Simulation summary

- tetragonal AlFe<sub>2</sub>Ta in #123, neutral missing aluminum atom (v<sub>Al</sub>), 32-atom cell, from the pure elements: r²SCAN+rVV10 formation energy E<sub>f</sub> 5.15 eV
- TaNiTe2 in Pmna, neutral Ta interstitial, 32-atom cell, from the pure elements: SOGGA (remark: doubtful: it includes the strain energy of another functional's geometry) formation energy E<sub>f</sub> 2.00 eV
- (110) tetragonal Al<sub>3</sub>Co<sub>2</sub>Fe surface in #123, 8.0 Å film: GGA-PBEsol net magnetization 0.29 μ_B/atom
- Zr3Co2RhCu3Si6 in F222: r²SCAN theoretical density 6.703 g/cm³, ⟨d<sub>NN</sub>⟩ 2.402 Å, length of lattice vector a 5.291 Å, cell length b 10.07 Å, cell length c 15.87 Å, average distance from Rh to its 8 nearest neighbors 2.513 Å